Calculated properties

Compound  System  Method  Height of I above the clean surface's top atoms [Å]  Displacement of I from the lattice site [Å]  Distance from I to the nearest Ti [Å]  Bader charge of I [e]  Largest displacement of a host atom [Å]
substitutional I at a top-layer Si site of the Si/Ti-terminated Ti5Si3(0001) surface  I displaced from the lattice site after relaxation  rev-vdW-DF2  1.09  1.12  2.93  -0.68  0.47